At the HSE06 level, Na₂WCl₆ (No. 14) shows a size of the largest magnetic moment inside any tungsten atomic sphere of 1.22 μB.